{"formula": "monoclinic lanthanum orthotantalate", "case": "C atom occupying an O lattice site (C_O) (site 3 of 4), 6.25% C", "xc": "GGA-PBEsol", "total spin moment ms of the cell [μ_B]": 2, "largest atomic spin magnetic moment [μ_B]": 0.979}
{"formula": "intermetallic Ta5Mo", "sg": "C2/m", "case": "(100)-oriented surface, 4.9 Å film", "xc": "r²SCAN", "computed VBM–CBM gap [eV]": 0.00}
{"formula": "intermetallic PdNi4", "sg": "I4/mmm", "case": "(100)-oriented surface, 8.9 Å film", "xc": "r²SCAN", "computed VBM–CBM gap [eV]": 0.00}
{"formula": "intermetallic Fe8Al3", "sg": "R-3m", "xc": "PBEsol+DMFT", "maximum PM-phase persistent d-shell moment [μ_B]": 2.195, "highest instantaneous on-site magnetic moment of the d electrons [μ_B]": 2.529}
{"formula": "intermetallic Mo5Cr4", "sg": "I4/mmm", "case": "neutral missing Mo atom (v_Mo) (8-fold site), 27-atom cell", "xc": "OFR2", "D(E) averaged from about 0.4 eV below to about 0.4 eV above EF [states/eV per atom]": 0.809}
{"formula": "Fe2Pd8Au", "sg": "C2/m", "case": "(110) surface, 11.2 Å film", "xc": "HSE12", "D(E) averaged from about 0.2 eV below to about 0.2 eV above EF [states/eV per atom]": 0.240, "spin polarization near EF [%]": -25.71, "largest atomic spin magnetic moment [μ_B]": 3.942}
{"formula": "MoNi2Si2", "sg": "P4/mbm", "case": "As substituting for Si, 1 in 12", "xc": "r²SCAN", "D(E) averaged from about 0.4 eV below to about 0.4 eV above EF [states/eV per atom]": 0.266}
{"formula": "S2 Sb2 Te1", "sg": "R3m", "case": "Ge atom occupying a Sb lattice site (Ge_Sb) (next to 3 S and 3 Te), 1 in 14", "xc": "HSE06+D3(BJ)", "remark": "doubtful: it includes the strain energy of another functional's geometry", "substitutional energy [eV]": 0.40}
{"formula": "intermetallic Ta3Nb3Co7", "sg": "R3m", "case": "Sn atom occupying a Ta lattice site (Sn_Ta) (16-fold site), 1 in 12", "xc": "r²SCAN", "D(E) averaged from about 0.4 eV below to about 0.4 eV above EF [states/eV per atom]": 1.091}
{"formula": "InGaPAs", "sg": "Pmm2", "xc": "PET-OMAD-S (machine-learned potential)", "average volume per atom [A^3/atom]": 24.0}
{"formula": "Pt3 Se5 Te5 V2", "sg": "Cm", "case": "2D sheet, 1 layer", "xc": "rVV10", "cleavage energy Ecl [J/m²]": 0.51}
{"formula": "hexagonal Ge2Bi2Te5", "case": "P atom occupying a Te lattice site (P_Te) (next to 3 Bi and 3 Ge), 1 in 20", "xc": "r2SCAN+rVV10", "remark": "doubtful: two programs disagree under rev-vdW-DF2", "cell parameter along the c axis [angstrom]": 17.35}
{"formula": "Ag2 Ga1 Ge1 In1 O6", "sg": "C2", "xc": "r²SCAN", "conduction-band effective mass [m₀]": 0.39}
{"formula": "intermetallic RhNi4CuAl6", "sg": "Amm2", "xc": "r²SCAN", "unit cell dimension a [angstrom]": 2.879, "unit-cell edge length b [angstrom]": 5.842, "cell parameter along the c axis [angstrom]": 17.41}
{"formula": "intermetallic CoPt3", "sg": "Pmmm", "xc": "HSE06", "computed VBM–CBM gap [eV]": 0.00}
{"formula": "cadmium mercury zinc selenide Cd2HgZn2Se5", "sg": "R3m", "case": "(11-20)-oriented surface, 4.2 Å film", "xc": "SG4", "computed smallest direct gap [eV]": 1.914}
{"formula": "manganese tantalum sulfide MnTa2S6", "sg": "C2/m", "xc": "rVV10", "magnetic moment per atom [μB/atom]": 0.12}
{"formula": "Al3 As2 Ga1 N2", "sg": "Cmm2", "xc": "GGA-PBEsol", "D(E) averaged from about 0.4 eV below to about 0.4 eV above EF [states/eV per atom]": 0.168}
{"formula": "strontium niobium oxide Sr3Nb4O12", "sg": "Im-3", "case": "Hf atom occupying a Nb lattice site (Hf_Nb), 1 in 8", "xc": "r²SCAN", "D(E) averaged from about 0.4 eV below to about 0.4 eV above EF [states/eV per atom]": 0.169}
{"formula": "K2Ir2Te3Se", "sg": "Cm", "xc": "MACE-MPA-0 (machine-learned potential)", "G_VRH [GPa]": 23.39, "isotropic Young's modulus in the Voigt–Reuss–Hill (VRH) scheme [GPa]": 60.23, "frequency of the highest optical mode at Γ in the computed cell [cm^-1]": 179.5, "formation energy referenced to the R-3m phases of KIrTe2 and KIrSe2 [meV/atom]": 13.06, "VRH Poisson's ratio": 0.288, "longitudinal wave velocity of the polycrystalline aggregate [km/s]": 3.337}
{"formula": "intermetallic BaSr2Bi2", "sg": "P-3m1", "xc": "HSE06", "computed VBM–CBM gap [eV]": 0.90}
{"formula": "Nb2 S7 Se3 Sn3", "sg": "Cm", "case": "2D sheet, 1 layer", "xc": "HSE06+D3(BJ)", "computed smallest direct gap [eV]": 0.585}
{"formula": "hafnium zirconium carbide Hf4ZrC5", "sg": "I4/m", "case": "(110)-oriented surface, 20.7 Å film", "xc": "HSEsol", "vacuum work function [eV]": 3.98}
{"formula": "beta-molybdenum diboride", "case": "Ag atom occupying a Mo lattice site (Ag_Mo), 1 in 8", "xc": "r²SCAN", "D(E) averaged from about 0.4 eV below to about 0.4 eV above EF [states/eV per atom]": 0.305}
{"formula": "intermetallic Co3Ni3Cu4", "sg": "P3m1", "case": "Zn atom occupying a Ni lattice site (Zn_Ni) (next to 6 Co and 6 Ni), 16.7% Zn", "xc": "GGA-PBEsol", "D(E) averaged from about 0.4 eV below to about 0.4 eV above EF [states/eV per atom]": 0.828, "spin polarization near EF [%]": -41.80, "total spin moment ms of the cell [μ_B]": 11.39, "largest atomic spin magnetic moment [μ_B]": 1.730}
{"formula": "TaPd14Cu", "sg": "P4/mmm", "case": "neutral Pd vacancy (site 3 of 5), 32-atom cell", "xc": "GGA-PBEsol", "D(E) averaged from about 0.4 eV below to about 0.4 eV above EF [states/eV per atom]": 1.062}
{"formula": "intermetallic Zr3IrNi2Zn3", "sg": "P-62m", "xc": "GGA-PBEsol", "elastic tensor component C33 [GPa]": 158.0, "elastic tensor component C44 [GPa]": 71.89, "VRH Poisson's ratio": 0.343, "longitudinal wave velocity of the polycrystalline aggregate [km/s]": 4.929, "polycrystalline transverse sound velocity [km/s]": 2.408, "Debye temperature derived from elastic moduli [K]": 322.6}
{"formula": "Y2SnC", "sg": "R-3m", "case": "(11-20) surface, 3.6 Å film", "xc": "PET-OMat-S (machine-learned potential)", "surface energy σ [J/m²]": 0.93}
{"formula": "MnFe2Ge", "case": "(110) film, about 8 Å thick, with Ru for the outermost Fe", "xc": "r²SCAN", "remark": "doubtful", "spin polarization near EF [%]": -18.18}
{"formula": "zirconium copper arsenide Zr6CuAs2", "case": "(10-10) thin film, about 13 Å thick (on the ordered crystal's own axes)", "xc": "optPBE-vdW", "vacuum work function [eV]": 3.86}
{"formula": "strontium hafnium iridium oxide Sr2HfIrO6", "sg": "C2/m", "case": "neutral native Sr interstitial (Sr_i), 30-atom cell", "xc": "r²SCAN", "D(E) averaged from about 0.4 eV below to about 0.4 eV above EF [states/eV per atom]": 0.268, "spin polarization near EF [%]": -28.59, "total spin moment ms of the cell [μ_B]": 0.990, "largest atomic spin magnetic moment [μ_B]": 0.260}
{"formula": "indium gallium oxide In3GaO6", "sg": "R-3", "case": "Si atom occupying a Ga lattice site (Si_Ga) (site 1 of 2), 1 in 4", "xc": "r²SCAN", "computed largest gap near EF [eV]": 1.939, "computed electronic gap between occupied and empty levels [eV]": 0.000}